First-principles data

near-interface Ga dangling bond with three N back-bonds at SiO2/GaN(1-100), 0.7 Å into the GaN from interface 1, total charge 0, reaction: Ga• + H2 → Ga-H + H / r²SCAN (remark: one path at one site in one model; a doubtful saddle; no saddle lies above both ends; not checked against measurements) / E_a,fwd 0.94 eV
N-for-O substitution at the (100) 180° domain wall of tetragonal PbTiO3, biaxially clamped to SrTiO3 along a and b, defect charge state -1, located at (0, 0.5, 0.5) of the paraelectric parent cell, periodic wall area 65 Å² per defect, wall moved without bending / r2SCAN on r2SCAN+rVV10 geometries (remark: not checked against measurements; uncorrected for its images' field, which can attract the wall) / activation energy for the domain wall to step through the defect (easier direction) 0.284 eV / ΔE‡ of the domain-wall step through the defect, harder direction 0.311 eV / largest overall uphill energy for the domain wall to get past the defect, easier of the two directions 0.368 eV / overall activation energy for the domain wall to cross the defect, harder direction 0.369 eV
thermal ALD cycle W(CH3)6 → purge → Si3H8 → purge for WSi2 on Si-terminated WSi2(112) of the tetragonal phase, doses: 10 Pa for 2 s then 100 Pa for 10 s, with 5 s purges / a mean-field microkinetic model on r2SCAN+rVV10//rev-vdW-DF2 (worse than guessing on published processes) (remark: this model missed its lab check; growth from the precursor alone may be false; the model has no sink for the precursor's carbon, so any that stays limits growth; saturation is unsure, as dense layers rebuild the surface; no growth of WSi2, with solid C favoured; that may be false, as this functional puts deposition too far uphill; not yet steady) / net Si GPC at 200 °C 0.026 atoms/nm² / net W GPC at 200 °C 0.013 atoms/nm²
amorphous Ga2O3, O atom (bonded to 3 Ga; 2.28 Å from the defect) at interstitial H (charge -1; as H on metal; nearest metals Ga at 1.6 Å, Ga at 2.4 Å, Ga at 2.6 Å, Ga at 2.9 Å and Ga at 2.9 Å) / LAK on r2SCAN geometries (remark: such values missed their lab check; a learned potential made the glass; the structure isn't a minimum in HSE06; usually not the lowest form at this charge) / ¹⁷O QCC (C_Q) 5.26 MHz
amorphous mixed oxide of indium, gallium and zinc in the atomic proportions 10:1:1, In atom (bonded to 5 O at 2.08 to 2.32 Å), undefected host, quenched structure no. 2 / r2SCAN with semicore states (remark: such values missed their lab check, which had only other elements; a learned potential made the glass) / C_Q (e²qQ/h) of ¹¹⁵In 394 MHz
the intermediate in the aqueous cleavage of the Si-O bond of Si(OH)3-OSi(OH)3 (a cluster model of SiO2) by acid hydrolysis with H3O⁺, 1 further explicit water, etchant at 1 mol/L, associative path; at this point: adduct / ωB97M-V/SMD//B3LYP-D4 / bond order (Wiberg) of the Si–O linkage to the departing fragment 0.45 / IAO partial charge of the central Si 1.91 e / intrinsic atomic orbital (IAO) charge of the departing oxygen -0.87 e
gas-phase reaction In(nPr)Cl2 → InCl2 + nPr / ωB97M-V//PBE0-D3(BJ) (remark: not checked against measurements) / BDE at 298 K 253.2 kJ mol⁻¹ / Δ_rG (298 K, 1 bar) 199 kJ mol⁻¹ / Δ_rG (500 K, 1 bar) 160 kJ mol⁻¹ / Δ_rG (700 K, 1 bar) 122 kJ mol⁻¹
the reaction Ru(PF2)2(PF3)* → Ru(PF2)2* + PF3* on Ru(0001) / RPBE//rev-vdW-DF2 (remark: this method puts whole depositions too far uphill; a ligand is bound by another atom than usual) / Δ_rE for separately adsorbed species -0.09 eV
CH2CHC* + O* -> CH2CC* + OH* on Ir (211) / r2SCAN+rVV10//rev-vdW-DF2 (remark: the same calculation in rev-vdW-DF2 missed its lab check) / barrier height from the separately adsorbed reactants 1.83 eV
m-ZrO2, hydrogen-fluorine pair (H_{i}–F_{i}), -1 charge state, S = 1/2, symmetry close to C1 / PBEsol on HSE06 geometries (remark: this charge is never the stable one) / net unpaired spin on all fluorine atoms combined 0.00 electrons / net unpaired spin on all hydrogen atoms combined 0.01 electrons / net unpaired spin on all oxygen atoms combined 0.30 electrons / net unpaired spin on all zirconium atoms combined 0.69 electrons
gaseous RuHF3⁺, cation of: trifluorohydridoruthenium / ωB97M-V//ωB97X-D3(BJ) / multiplicity of the electronic ground state 2
gas-phase dissociative ionization e⁻ + BH2(NHMe) → BH2⁺ + NHMe + 2 e⁻ / CCSD(T)//ωB97X-D3(BJ) (remark: not checked against measurements) / E_th (thermochemical, 0 K) 14.07 eV
α-Al2O3(0001) (hydroxylated, 15.3 μ-OH/nm²), ordered monolayer of the aminosilane C6H17NSi (O-H* + R-SiMe2(NMe2) → O-SiMe2R* + HNMe2, R = ethyl), 3.41 molecules per square nanometre, with 2 in the computational cell / rev-vdW-DF2 (remark: this kind of calculation missed its lab check; such changes were mostly too negative) / ΔWF upon coating (vacuum-level offset, band bending not included) 0.50 eV
reaction Mo((CH3)3CNH2)((CH3)3CN)(NH2)* → Mo((CH3)3CN)(NH2)* + (CH3)3CNH2* on Mo/N-terminated β-Mo2N(001) / rev-vdW-DF2 (remark: this method missed its lab check; the saddle is mainly another motion than the bond's breaking) / E_a from the adsorbed reactant 0.57 eV
the gas-phase dissociative electron attachment e⁻ + GaH3(NCMe) → GaH3⁻ + MeCN, NCMe: acetonitrile / CCSD(T)//ωB97X-D3(BJ) (remark: not checked against measurements) / E_th (thermochemical, 0 K) 0.29 eV
nitrogen-deficient layered hexagonal Al0.75Sc0.25N (no buckling allowed) with Be at a cation fraction of 6.25% compensated by vacancies at 2.08% of the nitrogen positions, no applied stress, one SQS realization with cell contents Al33Sc12Be3N47 / HSE06 on r2SCAN+rVV10 geometries (remark: this method missed its lab check) / computed E_g (counting any defect levels) 2.12 eV
bare W(110) slab, reaction MoF6 → MoF5* + F* at a full inhibitor layer of trimethoxy(propyl)silane (bound by Si(nPr)(OMe)3 → SiC5H13O2* + CH2O* + ½ H2; 2.0 per nm²), surface cell area 1.48 nm² / rev-vdW-DF2//r2SCAN+rVV10 (remark: not checked against measurements; the inhibitors move aside, over an unknown barrier) / ΔE_rxn (separated reactants → adsorbed products) -2.23 eV
an isolated pair of neutral Ni and Zn atoms, lowest electronic state found, spin-unrestricted / scalar-relativistic r2SCAN (remark: spin-contaminated, so the true ground state's may differ) / excess of α over β electrons at an interatomic distance of 1.1 Å 0.00 / excess of α over β electrons at an interatomic distance of 1.2 Å 0.00 / excess of α over β electrons at an interatomic distance of 1.3 Å 0.00
Si(100)-(2×1), with one H on each dimer atom, B2H6 adsorbed, 1.18 nm² cell / r2SCAN+rVV10 (remark: not checked against measurements) / ΔE_ads for the molecularly adsorbed state (negative = stable) -0.18 eV
SiHCl3 adsorbed on the Mo(321) surface / optB88-vdW//rev-vdW-DF2 (remark: the same calculation in rev-vdW-DF2 missed its lab check on binding energies; some starts fell apart, so it may be short-lived) / Gibbs adsorption energy within the harmonic approximation at 200 °C and 10 Pa 0.27 eV / Gibbs adsorption energy within the harmonic approximation at 300 °C and 10 Pa 0.51 eV / Gibbs adsorption energy within the harmonic approximation at 400 °C and 10 Pa 0.74 eV
the gas-phase dissociative ionization e⁻ + HfF → Hf + F⁺ + 2 e⁻ / B2GP-PLYP-D3(BJ)//ωB97X-D3(BJ) (remark: not checked against measurements; an atom's spin-orbit lowering may be too small) / E_th (thermochemical, 0 K) 24.24 eV
neutral Na atom interacting with a neutral V atom in vacuum, lowest-energy electronic solution found, interaction potential in units of the bare nucleus–nucleus Coulomb energy / scalar-relativistic r2SCAN (remark: not checked against measurements) / ratio of the interatomic potential to the unscreened nuclear Coulomb repulsion at 0.15 Å 0.369 / ratio of the interatomic potential to the unscreened nuclear Coulomb repulsion at 0.2 Å 0.281 / ratio of the interatomic potential to the unscreened nuclear Coulomb repulsion at 0.25 Å 0.220 / ratio of the interatomic potential to the unscreened nuclear Coulomb repulsion at 0.3 Å 0.178 / ratio of the interatomic potential to the unscreened nuclear Coulomb repulsion at 0.35 Å 0.147 / ratio of the interatomic potential to the unscreened nuclear Coulomb repulsion at 0.4 Å 0.119
the gas-phase ion-pair formation e⁻ + SiCl2(OMe2) → SiCl2⁻ + Me2O⁺ + e⁻ / CCSD(T)//ωB97X-D3(BJ) (remark: not checked against measurements) / E_th (thermochemical, 0 K) 9.42 eV
layered Ruddlesden-Popper perovskite Sr2TiO4, unstressed I4/mmm structure / r2SCAN+rVV10 (remark: not checked against measurements) / oxygen character of the valence-band-edge states 0.97 / Ti-projected weight of the conduction band edge 0.95